Calculated properties

According to LAK on r²SCAN geometries, a Zn atom (bonded to 3 O and 1 H; to 4 O without the defect; 1.68 Å from the defect) at an O vacancy with one H 4.0 Å away (charge -1; as H on metal; the missing O was bonded to 4 Zn; the metals nearest to the vacant site are In at 1.9 Å, Zn at 2.0 Å, Zn at 2.0 Å, Zn at 2.0 Å and In at 3.2 Å) in amorphous In-Zn oxide (In:Zn = 1:5) (remark: such values missed their lab check; a learned potential made the glass; it may ionize in a larger cell; metals trap two of the electrons, and in HSE06 such forms are almost never as stable as charge +1) has a quadrupole coupling C_Q of ⁶⁷Zn of 13.3 MHz.